Simulation summary

1. WTi2O6 (C2): MS-B86bl density of states within about 0.4 eV of the Fermi level 0.377 states/eV per atom, spin polarisation near the Fermi level 28.06 %, largest spin moment on one atom 0.787 μB
2. PbCd4Se5 (Imm2): GAM volume 34 Å³/atom
3. HfPt2Se6 (R-3): r2SCAN+D3(BJ) theoretical band gap 1.0 eV
4. AlIn3N4 (P-43m): r²SCAN (remark: doubtful) static dielectric constant 12
5. YTi2N3 (I4/mmm), in the YZr2N3 lattice: HSE lowest optical phonon at the zone centre (negative if imaginary) -76.09 cm⁻¹
6. Rh2Sn3Si (Fmm2): r²SCAN volume 18 Å³/atom
7. ZrTiAs2O (C2/m): r2SCAN+D3(BJ) formation energy -1.6 eV/atom
8. Cs2KI3 (P-3m1): HSE theoretical band gap 4.8 eV